Computed values

According to r2SCAN+D3(BJ), TiSn₃S₆Te₂ in P3m1, #156 (-4.5% uniaxial strain along [11-20], other dimensions held) has a lowest optical phonon at the zone centre (negative if imaginary) of 16.10 cm⁻¹. At the DFT-PBEsol level, wurtz-kesterite Cu₂ZnSiS₄ (-0.75% biaxial strain in the (001) plane) shows a lowest optical phonon at the zone centre (negative if imaginary) of 66.44 cm⁻¹, a mean electronic relative permittivity of 7.759 and a long-wavelength refractive index (mean over directions) of 2.785. At the PET-OMAD-S (machine-learned potential) level, TaNbSi₂C₄ in P3m1, #156 shows a lowest optical phonon at the zone centre (negative if imaginary) of 63.34 cm⁻¹. At the PET-OMat-S (machine-learned potential) level, NaNiO₂ in P2₁/c, #14 (+3% shear strain between [100] and [010]) shows a lowest optical phonon at the zone centre (negative if imaginary) of 127.2 cm⁻¹. At the MACE-MPA-0 (machine-learned potential) level, GaTiO in P4/nmm, #129 shows a lowest optical phonon at the zone centre (negative if imaginary) of -38.88 cm⁻¹. According to N12, MgAlGaSnAs₄ in I4̄, #82 has a lowest optical phonon at the zone centre (negative if imaginary) of 73.44 cm⁻¹. According to PET-OMat-S (machine-learned potential), Y₁₀PN in P2/m, #10 (+2% biaxial strain in the (001) plane) has a lowest optical phonon at the zone centre (negative if imaginary) of 36.06 cm⁻¹. According to DFT-HSE06, OsCu₅ in Cmmm, #65 has a lowest optical phonon at the zone centre (negative if imaginary) of 116.7 cm⁻¹. At the DFT-HSE06 level, La₂MgZnN in P4/mmm, #123 (at 3 GPa) shows a lowest optical phonon at the zone centre (negative if imaginary) of -46.71 cm⁻¹. At the DFT-PBEsol level, Cu3Au-type TiIr₃ (+1% biaxial strain in the (111) plane) shows a lowest optical phonon at the zone centre (negative if imaginary) of 126.3 cm⁻¹. At the SevenNet-0 (machine-learned potential) level, ScNi₄Zn in F4̄3m, #216 shows a lowest optical phonon at the zone centre (negative if imaginary) of 85.80 cm⁻¹. At the DFT-PBEsol level, Na₃TeF in Pm3̄m, #221 (+1.2% uniaxial strain along [111]) shows a lowest optical phonon at the zone centre (negative if imaginary) of 102.0 cm⁻¹, a mean electronic relative permittivity of 4.158, a long-wavelength refractive index (mean over directions) of 2.039 and a birefringence (extraordinary less ordinary index) of 0.010. At the DFT-PBEsol level, TaTiVN₃ in P6̄, #174 shows a lowest optical phonon at the zone centre (negative if imaginary) of 199.1 cm⁻¹, a resistivity from phonons at 300 K (in the basal plane) of 32.26 μΩ cm, a resistivity from phonons at 300 K (along c) of 19.39 μΩ cm, an electron-phonon coupling constant λ of 0.275 and an electrons' mean free path at 300 K of 8.730 nm. At the DFT-HSE06 level, ZrIrAgAl in F-43m shows a lowest optical phonon at the zone centre (negative if imaginary) of 62.56 cm⁻¹. According to DFT-r2SCAN, CdHgTeSe in Cm has a lowest optical phonon at the zone centre (negative if imaginary) of 18.64 cm⁻¹. According to MACE-MPA-0 (machine-learned potential), TaMo₈ in I4/mmm, #139 (+2.25% shear strain between [001] and [100]) has a lowest optical phonon at the zone centre (negative if imaginary) of 125.9 cm⁻¹.